Computed values

Within r2SCAN, HfO2 (Pca21) (polar orthorhombic structure, axes b < c < a, in tension along [010], other stresses relaxed) is found to have a lowest phonon frequency (over a small supercell's wavevectors without the translations, negative if imaginary, at 15% tensile strain) of 0.65 THz.